Computed values

Task: estimate the hybrid DFT (HSE06) result for a Cr dopant on a Pt site in PtZrHfSe6 (Cm) (25% Cr) (remark: doubtful: the moment doesn't fit the electron count, so bands are partly filled on this k-mesh).
Answer: computed largest Eg near the Fermi energy 0.975 eV, computed highest occupied to lowest unoccupied eigenvalue gap 0.000 eV, total magnetization of the cell 2.5 μ_B and maximum spin magnetic moment on a single atom 3.077 μ_B

Task: estimate the DFT (r2SCAN) result for an As dopant on a S site (next to 1 Bi and 2 In) in InBi2S4I (C2/m) (1 in 24).
Answer: computed largest Eg near the Fermi energy 0.987 eV and computed highest occupied to lowest unoccupied eigenvalue gap 0.383 eV